Simulation summary

crystal  symmetry  system  theory  remark  result
Mg₃Y₃PdAuCu  P3, #143  neutral yttrium interstitial (Yᵢ), 27-atom cell, from the pure elements  GGA-PBEsol  doubtful: a label or description may not fit the structure that was computed  formation energy 2.93 eV
europium oxide fluoride (EuOF)  R-3m, #166  (0001) face, 6.4 Å film  GGA-PBEsol  -  surface energy 1.03 J/m²
La3Ag3Zn8  C2/m  neutral Ag vacancy (next to 4 Ag and 4 Zn), 28-atom cell, from the pure elements  GGA-PBEsol  -  formation energy 1.57 eV
Zr6PdSn2  P31m  neutral Sn vacancy, 27-atom cell, from the pure elements  SevenNet-l3i5 (machine-learned potential)  -  formation energy 2.85 eV
La₈CoPd₃  R-3m, #166  -  MACE-MPA-0 (machine-learned potential)  doubtful: it relaxed to a cell whose proportions differ from the given one's by over 8%  bulk modulus 30 GPa
manganese monogermanide (MnGe)  P6/mmm, #191  (10-10) face, 7.2 Å film  r²SCAN  -  surface energy 1.32 J/m²
Ti₃Mo₂Al  P4/mmm, #123  (110) face, 9.1 Å film  SCAN+rVV10  doubtful: it includes the strain energy of another functional's geometry  surface energy 2.45 J/m²
Rh₃Sn  Pm-3m, #221  zinc substituting for tin (ZnSn), 25% Zn  r²SCAN  -  lattice constant a 3.893 Å; mean distance from the doped site to its 12 nearest neighbours 2.727 Å; change in volume per atom -2.275 %
V5O12  P1  -  TM  -  largest spin moment on one atom 0.752 μB
KAsF6  C2/m  (010) surface, 7.7 Å film  GGA-PBEsol  -  calculated smallest direct gap 5.716 eV
Li₈SO₃  Pm-3m, #221  -  optB88-vdW  -  volume 10.3 Å³ per atom
H₂InPO₅  P-1, #2  (100) face, 10.4 Å film  HISS  -  ionization energy 8.48 eV